First-principles data

We ran PBEsol on InAl2P2Sb [I-4m2] (at p = 2 GPa) and found that its V/N is 24 A^3/atom.
We ran BEEF-vdW on TiTaS [P4/nmm] and found that its V/N is 17 A^3/atom.